DFT results

pyrite-type CdS2 by r2SCAN+rVV10 => E_form -0.5 eV/atom
hexagonal CsHf5N8Ta2 (space group P-6m2) by r²SCAN => incompressibility 207 GPa
monoclinic Be49C17N10 (space group Cm) by r²SCAN => rigidity modulus 219 GPa, modulus of elasticity 486 GPa
tetragonal MgRb2S4Si (space group I-42m) by r2SCAN+rVV10 => E_form -1.4 eV/atom
monoclinic CF6O2Te (space group P2/m) by r2SCAN+rVV10 => incompressibility 12 GPa
trigonal C3Nb4Pb2 (space group P-3m1) by r²SCAN => E_form -0.5 eV/atom
triclinic O4PbSnZn4 (space group P1), (001) slab by r2SCAN+rVV10 => γ_surf 0.4 J/m2
orthorhombic Li2O2Sr (space group Pnma) by HSE06 => calculated bandgap energy 5.8 eV
monoclinic Cu8GaLa7O16 (space group C2/m) by r2SCANh => volume 17 A^3/atom
tetragonal Pd2Sc (space group I4/mmm), (110) slab by r²SCAN => electron work function 4.0 eV
antifluorite Rb2Se by the study of doping limits (r2SCAN+rVV10, against HSE06's band edges) => p-type pinning energy relative to the VBM 0.56 eV, E_CBM − E_pin for n-type doping -0.87 eV
orthorhombic Nb8O9Ru (space group Pmmm) by r²SCAN (remark: the magnetic order is undecided) => maximum on-site magnetic moment 0.13 μB, magnetic polarization J 0.01 T, magnitude of the spin polarization at the Fermi level 5 %, energetic preference for ferromagnetism over the lowest-lying alternative ordering 2.4 meV per magnetic atom
orthorhombic AlCuNbSi (space group Pmmm), (010) slab by r²SCAN => γ_surf 1.4 J/m2
rhombohedral N3TaTh (space group R3c) by r²SCAN => ρ 11.39 g/cm3, decomposition energy (negative if stable) 12 meV per atom, cohesive energy per atom 7.35 eV/atom
HfN (space group P63/mmc) by r²SCAN => ρ 13.75 g/cm3, cohesive energy per atom 7.49 eV/atom, density of states at the Fermi level 0.099 per eV per atom [measured: HfN (Fm-3m): density 14 g/cm³ (theoretical density); HfN (NaCl type, Fm-3m): cohesive energy 8.03 eV per atom]
tetragonal SiZr2 (space group I4/mcm), (110) slab by r2SCAN+rVV10 => γ_surf 2.5 J/m2
rhombohedral AgOsPt (space group R-3m) by r²SCAN => incompressibility 222 GPa
La6Ir3O (space group Cmc21) by r²SCAN => E_form -1.2 eV/atom
monoclinic BN2Na3 (space group P21/c), neutral vacancy on the boron sublattice, under boron-rich conditions by r²SCAN => defect formation enthalpy ΔH_f 5.0 eV
monoclinic CoOsP7Si (space group Pc) by DD-r2SCANH with spin-orbit coupling => calculated bandgap energy 0.9 eV
spinel Cr2S4Zn by HSE06 => calculated bandgap energy 1.7 eV
rhombohedral PtRu2 (space group R-3m) by r²SCAN => incompressibility 307 GPa
tetragonal Cu4MgSc4Zn (space group P4/m) by r²SCAN => magnetization M 0.0 μB/atom
BiO (space group R-3m) by r2SCAN+rVV10 => E_form -0.7 eV/atom [measured: BiO (phase not stated): formation enthalpy -49.9 kcal/mol (298 K)]